Simulation summary

O3 Pd1 Sr2 [Immm], (101) surface, Sr termination above O; r2SCAN meta-GGA; outward shift δz of outer Sr atoms with respect to mid-slab: -0.20 angstrom